Within HSE06, a substitutional Ta impurity at the Hf site (Ta_Hf) in polar orthorhombic HfO2 [Pca21] (total magnetization (μB): 1 for q = -2, 0 for q = -3, metastable minimum for q = -3) (remark: one charge is never the lowest (negative U); such values missed their lab check) is found to have a Franck–Condon relaxation energy in charge state -2 after a vertical transition from charge state -3 of 1.24 eV, a Huang–Rhys factor S for relaxation in charge state -2 from the geometry of charge state -3 of 47, an accepting-mode phonon energy ħΩ for charge state -2, along the -2/-3 configuration coordinate of 22 meV, a Franck–Condon relaxation energy in charge state -3 after a vertical transition from charge state -2 of 1.11 eV, a Huang–Rhys factor S for relaxation in charge state -3 from the geometry of charge state -2 of 53 and an accepting-mode phonon energy ħΩ for charge state -3, along the -2/-3 configuration coordinate of 16 meV. Within r²SCAN, As on Si's site next to a vacancy of O in alpha-quartz SiO2 [P3221] (net spin 0 μB at charge +1 and 1 μB at charge 0, in a metastable form at charge 0) (remark: from an extrapolated curve; such values missed their lab check) is found to have a Franck–Condon relaxation energy in charge state 0 after a vertical transition from charge state +1 of 3.20 eV.